DFT results

[MS2] L12 NbRu3: density of electronic states g(E) within roughly 0.2 eV on either side of the Fermi level = 1.083 states/eV per atom, mean carrier speed at the Fermi energy = 5.018 10⁵ m/s
[PBEsol] TaAs2 in P6422: volume per atom = 16.4 Å³/atom